| Crystal | Symmetry | Method | Remark | Theoretical VBM–CBM gap [eV] |
|---|---|---|---|---|
| K2NdTbSe4 | P2/m | HSE | 4f levels left out | 2.6 |
| KSr2PuO5 | Immm | r²SCAN | - | 1.1 |
| HgBeTe2 | Pna21 | HSE | - | 1.9 |
| BaCr₂(P₂O₇)₂ | P-1, triclinic | HSE | - | 5.2 |
| LaMg2Pt4Al | R-3m | r²SCAN | - | 0.0 |
| LiCrAmF6 | P21/c | r2SCAN+U | - | 0.2 |
| NiRhF₆ | R-3, rhombohedral | HSE | - | 2.1 |
| TbHoO₂(OH)₂ | Pm, monoclinic | HSE | 4f levels left out | 5.6 |
| Fr₂NaLaCl₆ | Fm-3m, cubic | HSE | - | 6.5 |
| Mg₅In₂Sn | Immm, orthorhombic | r²SCAN | - | 0.0 |
| Sc₂Sn | Cmcm, orthorhombic | r²SCAN | - | 0.0 |
| FeRh₁₅Ir₄ | P4/mmm, tetragonal | r²SCAN | - | 0.0 |
| IrSbS | P2₁/c, monoclinic | HSE | - | 1.4 |
| MnInSn₂Se₅ | Cmc2₁, orthorhombic | HSE | - | 0.0 |
| SrEr₂Se₄ | Pnma, orthorhombic | HSE | 4f levels left out | 2.2 |
| FeAm₂SbO₇ | Imma, orthorhombic | HSE | - | 2.2 |
| EuHfP₂ | R-3m, rhombohedral | HSE | - | 0.0 |
| BaMg2AgZn | I4mm | r²SCAN | - | 0.0 |
| Ba₄SbOTe | Cmcm, orthorhombic | HSE | - | 0.0 |
| BaPdBr₅ | C2/c, monoclinic | HSE | - | 0.0 |
| Ra₂H₂Po | I4/mmm, tetragonal | HSE | - | 2.2 |
| CsErVBr₆ | P312, trigonal | HSE | 4f levels left out | 4.2 |
| Lu₅As₂O₁₀Cl | C2/m, monoclinic | r²SCAN | - | 3.4 |
| SnGeTe₂ | R-3m, rhombohedral | HSE | - | 0.4 |